Simulation summary

According to r2SCAN meta-GGA, NpPt2Si2 (space group P4/nmm, No. 129) (remark: the magnetic order is undecided) has a largest atom-resolved magnetic moment of 3.71 μB, a saturation magnetization of 0.00 T, a magnitude of the spin polarization at the Fermi level of 0.0 % and an energy gain of the FM state over the most stable alternative spin configuration of -1 meV per magnetic atom.
According to r2SCAN+U, AlCrMgO4 (space group P-4m2, No. 115) has a largest atom-resolved magnetic moment of 2.43 μB, a saturation magnetization of 0.00 T and an energy gain of the FM state over the most stable alternative spin configuration of -28 meV per magnetic atom.
According to r2SCAN meta-GGA, Ti2Mn2BeZn (space group C2/m) has a largest atom-resolved magnetic moment of 3.19 μB, a saturation magnetization of 0.49 T and a magnitude of the spin polarization at the Fermi level of 8 %.
According to r2SCAN meta-GGA, CaEu2S4Sn (space group Cmmm, No. 65) has a largest atom-resolved magnetic moment of 6.79 μB, a saturation magnetization of 0.00 T and an energy gain of the FM state over the most stable alternative spin configuration of 0.0 meV per magnetic atom.
According to r2SCAN meta-GGA, GeNaO5Os (space group C2/c, No. 15) has a largest atom-resolved magnetic moment of 1.12 μB, a saturation magnetization of 0.00 T and an energy gain of the FM state over the most stable alternative spin configuration of -210 meV per magnetic atom.
According to r2SCAN+U, Co2F6K (space group Cm, No. 8) has a largest atom-resolved magnetic moment of 3.03 μB, a saturation magnetization of 0.00 T and an energy gain of the FM state over the most stable alternative spin configuration of -90 meV per magnetic atom.
According to r2SCAN meta-GGA, LaCo2Pt3 (space group Pmma) has a largest atom-resolved magnetic moment of 1.94 μB and a magnitude of the spin polarization at the Fermi level of 33 %.
At the DFT (PBE) level, MnSb5U3 (space group P63/mcm, No. 193) shows a largest atom-resolved magnetic moment of 3.43 μB, a saturation magnetization of 0.58 T, a magnitude of the spin polarization at the Fermi level of 83 % and an energy gain of the FM state over the most stable alternative spin configuration of 19 meV per magnetic atom.
According to r2SCAN meta-GGA, C2FeLu (space group Amm2, No. 38) has a largest atom-resolved magnetic moment of 1.69 μB, a saturation magnetization of 0.43 T, a magnitude of the spin polarization at the Fermi level of 54 % and an energy gain of the FM state over the most stable alternative spin configuration of 4 meV per magnetic atom.
At the r2SCAN meta-GGA level, GaGe2La2 (space group Cmcm, No. 63) shows a largest atom-resolved magnetic moment of 0.18 μB, a saturation magnetization of 0.05 T, a magnitude of the spin polarization at the Fermi level of 10 % and an energy gain of the FM state over the most stable alternative spin configuration of 5 meV per magnetic atom.
At the r2SCAN+U level, Co2Fe2O11Sr5 (space group Immm, No. 71) shows a largest atom-resolved magnetic moment of 3.73 μB and an energy gain of the FM state over the most stable alternative spin configuration of -180.3 meV per magnetic atom.
According to DFT (PBE), SbY3 (space group P63/mmc, No. 194) has a largest atom-resolved magnetic moment of 0.22 μB, a saturation magnetization of 0.11 T, a magnitude of the spin polarization at the Fermi level of 12 % and an energy gain of the FM state over the most stable alternative spin configuration of 2 meV per magnetic atom.
At the DFT (PBE) level, U7N6Te4 (space group I4/mmm) shows a largest atom-resolved magnetic moment of 2.99 μB, a saturation magnetization of 0.54 T, a magnitude of the spin polarization at the Fermi level of 98 % and an energy gain of the FM state over the most stable alternative spin configuration of 23 meV per magnetic atom.
At the r2SCAN+U level, Cs4Ni2Ti2O9 (space group C2) shows a largest atom-resolved magnetic moment of 1.82 μB, a saturation magnetization of 0.00 T and an energy gain of the FM state over the most stable alternative spin configuration of -223 meV per magnetic atom.
According to r2SCANh, Cl2F4ScV (space group P1, No. 1) has a largest atom-resolved magnetic moment of 1.53 μB, a saturation magnetization of 0.18 T and an energy gain of the FM state over the most stable alternative spin configuration of 0.0 meV per magnetic atom.
According to r2SCAN meta-GGA, PRuV (space group P-62m, No. 189) has a largest atom-resolved magnetic moment of 1.67 μB, a saturation magnetization of 0.00 T, a magnitude of the spin polarization at the Fermi level of 0.0 % and an energy gain of the FM state over the most stable alternative spin configuration of -32 meV per magnetic atom.